According to DFT-PBEsol, the point defect Pt_Cu (8-fold site) in rhombohedral CoCu₃Al₂ (R-3m) (16.7% Pt doping) has a lattice parameter a of 3.843 Å, a unit-cell edge length c of 20.54 Å, a doped-site bond distance d_avg, averaged over the 8 nearest neighbours of 2.552 Å and a ΔV_atom/V_atom of 2.041 %. According to DFT-HSE06, rhombohedral MgScAlO₄(11-20) (R3m) (d_slab = 4.9 Å) has a computed Eg^dir of 4.721 eV.